{"formula": "C28H24N2O4S4", "sg": "P-1", "case": "at 2 GPa", "xc": "PBEsol+D3(BJ)", "remark": "doubtful", "direction-averaged hole mass mh (harmonic mean) [mₑ]": 9.001}
{"formula": "rosiaite-type lead metaantimonate", "case": "-4.5% (0001) biaxial strain, out-of-plane dimension fixed", "xc": "LAK", "direction-averaged hole mass mh (harmonic mean) [mₑ]": 0.640, "E(ε) − E(0) [meV atom⁻¹]": 77.84, "⟨σ∥⟩ (tension positive) [GPa]": -19.52}
{"formula": "Hf2 Nb1 O8 Sc1", "sg": "I-4m2", "xc": "AM05", "direction-averaged hole mass mh (harmonic mean) [mₑ]": 2.646}
{"formula": "C3H9Br2ITe", "sg": "C2/c", "xc": "HSE06", "remark": "doubtful", "direction-averaged hole mass mh (harmonic mean) [mₑ]": 7.440}
{"formula": "Mo1 O12 W3", "sg": "Pmm2", "case": "(010) biaxial strain, ε = -0.5%", "xc": "PBEsol", "remark": "doubtful", "direction-averaged hole mass mh (harmonic mean) [mₑ]": 1.634}
{"formula": "Cl6 N1 O2 Sb1", "sg": "Cmmm", "xc": "r2SCAN+D3(BJ)", "remark": "doubtful", "direction-averaged hole mass mh (harmonic mean) [mₑ]": 1.677}
{"formula": "C7H10O5", "sg": "P21", "case": "pressurized to 1.5 GPa", "xc": "MS-PBEl", "remark": "doubtful", "direction-averaged hole mass mh (harmonic mean) [mₑ]": 7.316}
{"formula": "Ca1 O8 S2 Sr1", "sg": "R-3", "case": "-1.6% [0001] uniaxial strain", "xc": "r2SCAN", "direction-averaged hole mass mh (harmonic mean) [mₑ]": 3.004, "E(ε) − E(0) [meV atom⁻¹]": 0.685, "uniaxial stress (+ tensile, − compressive) [GPa]": -0.799}
{"formula": "Ca2GeO4", "sg": "I4/mmm", "case": "at 16 GPa", "xc": "vdW-DF-cx", "direction-averaged hole mass mh (harmonic mean) [mₑ]": 1.197}
{"formula": "Al1 Fe1 Mg1 Nb1", "sg": "F-43m", "case": "same cell size and shape as MgNbRuAl", "xc": "N12", "remark": "doubtful", "direction-averaged hole mass mh (harmonic mean) [mₑ]": 0.911}
{"formula": "Cd1 Mg2 Se5 Zn2", "sg": "I-4m2", "case": "+3.6% strain along the [100] axis, no transverse cell relaxation", "xc": "r2SCAN", "direction-averaged hole mass mh (harmonic mean) [mₑ]": 0.410, "E(ε) − E(0) [meV atom⁻¹]": 8.480, "uniaxial stress (+ tensile, − compressive) [GPa]": 3.027}
{"formula": "S1 Se1 Te2 Zn4", "sg": "I-4", "xc": "PBEsol", "direction-averaged hole mass mh (harmonic mean) [mₑ]": 0.251}
{"formula": "CuFeBr2I2", "sg": "C2", "xc": "HSE06", "remark": "doubtful", "direction-averaged hole mass mh (harmonic mean) [mₑ]": 1.740}
{"formula": "ZnSe", "sg": "R3m", "xc": "PBEsol", "direction-averaged hole mass mh (harmonic mean) [mₑ]": 0.258, "Hill shear modulus [GPa]": 28.41, "modulus of elasticity (Hill average) [GPa]": 74.38, "elastic modulus C11 [GPa]": 105.8, "elastic modulus C12 [GPa]": 49.16, "measured": "ZnSe (F-43m): shear modulus = 29.1 GPa, Young's modulus = 71 GPa (polycrystal); ZnSe (phase not stated): hole mass = 0.6 m_e (300 K, zincblende and wurtzite not distinguished)"}
{"formula": "Li1 Nb1 Se3", "sg": "R-3", "xc": "PBEsol", "remark": "doubtful: the gap is so narrow that the bands may be inverted", "direction-averaged hole mass mh (harmonic mean) [mₑ]": 0.473}
{"formula": "Cl2 Cr1 F1", "sg": "Immm", "case": "(001) biaxial strain, ε = +2%", "xc": "HSE06", "direction-averaged hole mass mh (harmonic mean) [mₑ]": 1.862, "highest spin moment of any atom [Bohr magnetons]": 2.937}